{"formula": "CuCl(110)", "case": "ligand transfer Cl* + CH3COOH → CH3COO* + HCl, which hands CH3COO to a top Cu atom (originally bonded to 3 Cl), 1.60 nm² cell", "xc": "r2SCAN+rVV10", "remark": "the whole slab distorted, so it may not be the real surface", "ZPE correction to E_ads before reaction [eV]": 0.02}